DFT-r2SCAN predicts that NaGeN [P6_3mc] has a bulk modulus K of 80 GPa.
DFT-r2SCAN gives Sr3Fe2O5 [Immm] a shear elastic modulus of 61 GPa and a Young's modulus E of 154 GPa.
r2SCAN+rVV10 gives Na3InF6 [P21/c] a ρ of 3.83 g/cm^3, an energy relative to the most stable decomposition products of -18 meV atom⁻¹ and an E_coh of 4.10 eV atom⁻¹.
the RPA on the volume (on PBEsol's orbitals) predicts that Na2ZrGe2O7 [P-1] has a V_RPA of 13.50 Å³/atom.
DFT-r2SCAN predicts that Hf5B6 [Cmmm] has a ρ of 11.97 g/cm^3, an energy relative to the most stable decomposition products of 14 meV atom⁻¹, an E_coh of 7.16 eV atom⁻¹ and a Fermi-level density of states of 0.31 per eV per atom.
derived from diffusion Monte Carlo on cohesion (with LDA's fixed nodes) and from the RPA on formation and cohesion (on r2SCAN's orbitals) predicts that Mg5TeSe4 [I-4m2] has a cohesive energy missed by the RPA of 0.17 eV atom⁻¹.
DFT-r2SCAN gives V2MnGa [Immm] a ρ of 6.83 g/cm^3, an energy relative to the most stable decomposition products of 41 meV atom⁻¹, an E_coh of 4.11 eV atom⁻¹ and a Fermi-level density of states of 0.89 per eV per atom.
DFT-r2SCAN gives L12 LaPd3 [Pm-3m] a shear elastic modulus of 47.1 GPa and a Young's modulus E of 125 GPa.
DFT-r2SCAN predicts that MgSiAsP [I212121] has a ΔEf of -0.47 eV atom⁻¹.
DFT-r2SCAN predicts that Ti4CoBi2 [I4/mcm] has a volume of 19.4 Å³/atom.
DFT-HSE06 gives Cd2MnTe3 [P3m1] a computed Eg^dir of 2.00 eV and a computed Eg^SOC of 1.81 eV.
DFT-r2SCAN predicts that the (100) surface of MnGa2 [P-1] has a surface energy σ of 0.96 J m-2.
DFT-r2SCAN predicts that SrRh4Si3 [P4/mmm] has a shear elastic modulus of 66 GPa and a Young's modulus E of 163 GPa.
DFT-r2SCAN gives a (11-2)-oriented surface of Al2VO5 [C2/c] a surface energy σ of 1.28 J m-2.
DFT-r2SCAN gives Mg2Rh5BeB2 [P4/mbm] a ρ of 8.23 g/cm^3, an energy relative to the most stable decomposition products of -47 meV atom⁻¹, an E_coh of 5.32 eV atom⁻¹ and a Fermi-level density of states of 0.28 per eV per atom.
DFT-HSE06 predicts that PtVO4 [Cmmm] has a computed Eg^dir of 1.34 eV.